DFT results

SnSi$_2$Ge$_3$ (space group P3m1), ε$_{biax}$ = -0.8% in the (11$\bar{2}$0) plane; GGA-PBE; strain along the (11$\bar{2}$0) plane normal 0.389 %
L10 NiZn; GGA-PBEsol; unit-cell edge length a 2.669 Å; unit cell dimension c 3.228 Å; density 8.960 g/cc; mean distance to the closest neighbouring atom 2.483 Å; min. NN distance for Ni 2.483 Å; vs expt.: a = 2.73, c = 3.19 Å (L1_0)
TiV4Mo (space group F-43m), +1.6% uniaxial strain along [001]; GGA-PBE; DOS near E$_F$ (about ±0.2 eV) 1.340 states/eV per atom; strain energy 1.068 meV atom⁻¹; applied uniaxial stress (σ > 0 for tension) 1.742 GPa
GeSiS$_2$Se$_2$ (space group C2), uniaxial ε_[001] = +1%, ε$_⊥$ = 0; GW (G0W0@PBEsol); computed E$_{gap}$ 2.78 eV
CdZn$_4$S$_5$ (space group I$\bar{4}$m2); GGA-PBEsol; hole effective mass (harmonic mean over directions) 0.338 m_e
TaWS$_2$Se$_2$ (space group P3m1); PBE+D3(BJ); atomic volume 19.3 Å³/atom
ZrMoN$_2$ (space group P$\bar{6}$m2); GGA-PBE (remark: doubtful); unit cell dimension c 5.650 Å
tantalum oxytribromide (space group C2/m); r²SCAN+D3(BJ) (remark: doubtful); hole effective mass (harmonic mean over directions) 1.020 m_e
ScGaAl$_2$N$_4$ (space group Pm); LDA; effective mass of electrons 0.34 m_e
Sc$_2$InAl$_2$N$_5$ (space group R$\bar{3}$m); PET-MAD-S 1.6 (machine-learned potential); elastic stiffness constant C$_{44}$ 142.5 GPa; ν (Hill average) 0.221; longitudinal wave velocity of the polycrystalline aggregate 8.942 km/s; transverse sound velocity v$_t$ of the polycrystalline aggregate 5.352 km/s; θ$_D$^el 810.0 K
InY$_2$AlN$_4$ (space group P$\bar{4}$m2); MACE-MPA-0 (machine-learned potential) (remark: without LO-TO splitting); highest phonon wavenumber at q = 0 (without LO–TO splitting) 673 1/cm
trimanganese carbide (space group Cmcm), under 6 GPa pressure; r²SCAN+rVV10 (remark: doubtful); computed E$_{gap}$ 0.00 eV
CaPbF$_4$ (space group R$\bar{3}$m), ε$_{biax}$ = +1% in the (0001) plane; GGA-PBEsol; atomic volume 15.3 Å³/atom
SnGeSi$_2$O$_8$ (space group P2/m), ε$_{biax}$ = +1.5% in the (001) plane; GGA-PBEsol; longest center-to-vertex distance in the Ge coordination polyhedron 1.924 Å; strain along the (001) plane normal -1.592 %
Au2CuGe3 (space group P-3m1), -0.75% biaxial strain in the (0001) plane; GGA-PBE; atomic volume 18.6 Å³/atom
Sb2GaP2As (space group P3m1); r²SCAN+D3(BJ); computed E$_{gap}$ 0.00 eV
NbNiGe$_2$Si$_2$ (space group C2), under 5 GPa pressure; GGA-PBEsol; atomic volume 14.0 Å³/atom
L12 Pt$_3$Mn (space group Pm$\bar{3}$m), FM ordering; GGA-PBE; unit-cell edge length a 3.928 Å; density 17.55 g/cc; mean distance to the closest neighbouring atom 2.777 Å; vs expt.: Pt3Mn (Cu3Au type, Pm-3m): a = 3.89 Å (X-ray diffraction)
Zn$_3$Te$_2$S (space group Cmc2$_1$); MACE-MPA-0+D3(BJ) (machine-learned potential) (remark: without LO-TO splitting); highest phonon wavenumber at q = 0 (without LO–TO splitting) 291 1/cm
Mg3ZnO4 (space group C2/c); RPBE; atomic volume 10.2 Å³/atom
Zn2SnGeO6 (space group R3); PBEsol0; computed E$_{gap}$ 3.93 eV
PbHfH$_6$ (space group R$\bar{3}$m); PET-OMat-S (machine-learned potential); E$_f$ 0.12 eV atom⁻¹
GeHgSTe (space group P4/mmm); r²SCAN+SOC; E$_f$ 0.01 eV atom⁻¹
PbTaO$_3$ (space group Pm$\bar{3}$m); LDA; lowest ω$_{opt}$(Γ) (< 0 if imaginary) 49.24 1/cm